Q: What does r2SCAN+rVV10//rev-vdW-DF2 give for CH3C(C)CCH3 adsorbed on the Ru(0001) surface (remark: the same calculation in rev-vdW-DF2 missed its lab check)?
A: The formation energy referenced to gas-phase CH4 and H2 is 3.78 eV.

Q: What does PBEsol ΔSCF on r2SCAN+rVV10 geometries give for an O atom (bonded to C and Si; one of 4 alike) of gaseous tetraethoxysilane (Si(OEt)4) (isolated molecule)?
A: The binding energy Eb of the oxygen 1s level with respect to the vacuum level on a scale anchored to one measured peak is 537.66 eV and the O 1s chemical shift referenced to the oxygen atom bonded to 2 H in the free H2O molecule is -2.24 eV.